First-principles data

compound & space group & method & calculated energy band gap [eV] \\
\hline
ScVAl4 & F-43m & DFT-r2SCAN & 0.00 \\
BeWO4 & I41/amd & DFT-PBE & 2.21 \\